Calculated properties

[MACE-MPA-0 (machine-learned potential)] NaCd₄Bi₃ (P4/mmm): elastic constant C11 = 38.39 GPa, elastic constant C12 = 17.69 GPa, elastic constant C13 = 30.05 GPa, elastic constant C33 = 55.47 GPa, elastic constant C44 = -3.33 GPa
[PET-OMat-S (machine-learned potential)] Sr₂LiPd₄Sb₃ (P4̄m2): elastic constant C11 = 101.3 GPa, elastic constant C12 = 34.43 GPa, elastic constant C13 = 63.01 GPa, elastic constant C33 = 93.00 GPa, elastic constant C44 = -3.66 GPa
[PBEsol] LiAuCl₂ (R3̄m): elastic constant C11 = 30.71 GPa, elastic constant C12 = 12.74 GPa, elastic constant C13 = 21.16 GPa, elastic constant C33 = 144.1 GPa, elastic constant C44 = 0.95 GPa
[PET-OMat-S (machine-learned potential)] InB₅P₃Sb₃ (P3m1): elastic constant C11 = 180.0 GPa, elastic constant C12 = 45.68 GPa, elastic constant C13 = -0.66 GPa, elastic constant C33 = -3.06 GPa, elastic constant C44 = 0.25 GPa